Task: estimate the HSE06 result for TlK₂Br₃ (001) [#71] (20.9 Å thick film).
Answer: ⟨dNN⟩ 3.284 Å, vertical distance between the film's topmost and bottommost nuclei 18.97 Å and min. internuclear distance 3.200 Å

Q: What does PBEsol give for a (11-20) film of Zr4GeC2As (about 8 Å thick, with Ti for the outermost Zr)?
A: The ⟨dNN⟩ is 2.271 Å, the thickness t measured between outermost atomic centres is 7.019 Å and the distance from a substituted site to the nearest host atom in the film is 2.070 Å.

Task: estimate the r²SCAN result for IrSbAs (001) [#14] (5.9 Å thick film).
Answer: ⟨dNN⟩ 2.444 Å, vertical distance between the film's topmost and bottommost nuclei 4.014 Å and min. internuclear distance 2.349 Å

Q: What does r²SCAN give for AlZn₂Y₂ (100) [#127] (13.8 Å thick film)?
A: The ⟨dNN⟩ is 2.739 Å, the vertical distance between the film's topmost and bottommost nuclei is 12.58 Å and the min. internuclear distance is 2.516 Å.

Task: estimate the HSE06 result for ZnSb₂ (001) [#14] (8.6 Å thick film).
Answer: ⟨dNN⟩ 2.624 Å, vertical distance between the film's topmost and bottommost nuclei 7.545 Å and min. internuclear distance 2.571 Å

Task: estimate the r²SCAN result for AuCuLaGe₂ (100) [#119] (6.4 Å thick film).
Answer: ⟨dNN⟩ 2.648 Å, vertical distance between the film's topmost and bottommost nuclei 4.824 Å and min. internuclear distance 2.471 Å

Task: estimate the r²SCAN result for In₂PtBa (110) [#63] (8.4 Å thick film).
Answer: ⟨dNN⟩ 2.852 Å, vertical distance between the film's topmost and bottommost nuclei 6.447 Å and min. internuclear distance 2.717 Å

Q: What does PBEsol give for a thin (001)-oriented layer of Ni₃Rh₂ (slab thickness ca. 13 Å, Miller indices {110} in the underlying cubic lattice, Pt substitution at the outermost Ni positions)?
A: The ⟨dNN⟩ is 2.544 Å, the thickness t measured between outermost atomic centres is 11.93 Å and the distance from a substituted site to the nearest host atom in the film is 2.620 Å.

Q: What does r²SCAN give for Sn₂Au₂Ba (100) [#129] (7.1 Å thick film)?
A: The ⟨dNN⟩ is 2.925 Å, the vertical distance between the film's topmost and bottommost nuclei is 5.214 Å and the min. internuclear distance is 2.722 Å.

Task: estimate the r²SCAN result for Cu₃Ag₄ (001) [#12] (7.5 Å thick film).
Answer: ⟨dNN⟩ 2.570 Å, vertical distance between the film's topmost and bottommost nuclei 5.971 Å and min. internuclear distance 2.461 Å

Q: What does PBEsol give for PdCrAs (001) [#62] (7.5 Å thick film)?
A: The ⟨dNN⟩ is 2.466 Å, the vertical distance between the film's topmost and bottommost nuclei is 5.832 Å and the min. internuclear distance is 2.402 Å.

Q: What does PBEsol give for a thin (101̄0)-oriented layer of AuPdSb₂ (approximately 15 Å thick, with Sn on the outermost Sb sites)?
A: The ⟨dNN⟩ is 2.726 Å, the thickness t measured between outermost atomic centres is 13.03 Å and the distance from a substituted site to the nearest host atom in the film is 2.716 Å.